1. hafnium disulphide [P6_3/mmc, No. 194]: PBE+D3(BJ) crystal density 6.241 g cm⁻³, mean NN distance 2.560 Å, lattice constant a 3.509 Å, unit cell dimension c 12.11 Å, closest interatomic contact involving hafnium 2.560 Å [experiment: HfS2 (P-3m1): density 6.03 g/cm³]
2. CaF2 [Fm-3m], +2% uniaxial strain along [001]: DFT-PBEsol crystal density 3.209 g cm⁻³, mean NN distance 2.359 Å, distance from fluorine to the closest atom in its first coordination shell 2.359 Å, first-shell F bond distance (max.) 2.359 Å, average strain perpendicular to the loading direction -0.437 % [experiment: unstrained CaF2 (Fm-3m): density 3.18 g/cm³ (natural)]
3. CuZn2CdO4 [Pm, No. 6]: DFT-PBEsol crystal density 6.057 g cm⁻³, mean NN distance 1.984 Å, lattice constant a 5.306 Å, b-axis length 3.287 Å, unit cell dimension c 5.827 Å, conventional-cell β 90.22 degrees
4. titanium mononitride, biaxial ε∥ = +2.4%, (001) plane: DFT-PBE crystal density 5.164 g cm⁻³, mean NN distance 2.102 Å, distance from titanium to the closest atom in its first coordination shell 2.102 Å, first-shell Ti bond distance (max.) 2.176 Å, strain perpendicular to the (001) plane -1.090 % [experiment: unstrained TiN (Fm-3m): density 5.43 g/cm³ (theoretical (fully dense) value)]
5. CaSnZr2S6 [P4/mmm, No. 123]: DFT-PBE crystal density 3.580 g cm⁻³, mean NN distance 2.695 Å, lattice constant a 4.982 Å, unit cell dimension c 9.969 Å, mean bond length between the S site and its 2 nearest neighbours 2.492 Å
6. Au3Cu3Sn5Sb [P3m1]: DFT (r2SCAN) crystal density 9.904 g cm⁻³, mean NN distance 2.681 Å, lattice constant a 4.265 Å, unit cell dimension c 15.93 Å, mean bond length between the Sb site and its 6 nearest neighbours 2.754 Å
7. BaCaHf2O6 [P4/mmm, No. 123]: DFT-PBE crystal density 7.326 g cm⁻³, mean NN distance 2.231 Å, lattice constant a 4.150 Å, unit cell dimension c 8.297 Å, mean bond length between the Hf site and its 6 nearest neighbours 2.075 Å
8. fluorite-type nickel disilicide, biaxial ε∥ = +3%, (001) plane: DFT-PBE crystal density 4.645 g cm⁻³, mean NN distance 2.374 Å, distance from silicon to the closest atom in its first coordination shell 2.374 Å, first-shell Si bond distance (max.) 2.374 Å, strain perpendicular to the (001) plane -4.014 % [experiment: unstrained NiSi2 (cubic, Fm-3m): density 4.83 g/cm³ (298 K)]
9. PbSi6C5Ge2 [R3m, No. 160]: rev-vdW-DF2 crystal density 4.721 g cm⁻³, mean NN distance 2.034 Å, lattice constant a 3.237 Å, unit cell dimension c 67.58 Å, mean bond length between the Pb site and its 4 nearest neighbours 2.189 Å
10. indium(III) arsenide, biaxial ε∥ = -0.8%, (001) plane: DFT-PBE crystal density 5.354 g cm⁻³, mean NN distance 2.674 Å, distance from arsenic to the closest atom in its first coordination shell 2.674 Å, first-shell As bond distance (max.) 2.674 Å, strain perpendicular to the (001) plane 0.853 % [experiment: unstrained InAs (cubic, F-43m): density 5.667 g/cm³ (300 K)]
11. ZrSiC2 [P3m1, No. 156], P3m1 ordering, 12% unlike pairs: DFT-PBE crystal density 4.432 g cm⁻³, mean NN distance 2.005 Å, lattice constant a 3.333 Å, unit cell dimension c 22.33 Å
12. TiMoN2 [P6_3/mmc, No. 194]: DFT-PBE crystal density 7.188 g cm⁻³, mean NN distance 2.156 Å, lattice constant a 2.864 Å, unit cell dimension c 11.18 Å, mean bond length between the Ti site and its 6 nearest neighbours 2.147 Å